MGGAC gives Y<sub>2</sub>Rh<sub>3</sub>PdIn<sub>2</sub> in P3m1 a density of states N(E) averaged over approximately E<sub>F</sub> ± 0.4 eV of 0.567 states/eV per atom.